Crystal	Symmetry	Method	Remark	Maximum zone-center phonon frequency (no LO-TO splitting) [cm-1]
titanium niobium nitride Ti3NbN2	Imm2, No. 44	PET-OMat-S (machine-learned potential)	without LO-TO splitting	614
cesium lithium zinc selenide CsLiZnSe2	I-4m2, No. 119	WC	without LO-TO splitting	377